| crystal | symmetry | method | calculated electronic band gap [eV] |
|---|---|---|---|
| Sc$_3$Co$_4$Al | #139 | DFT-r2SCAN | 0.00 |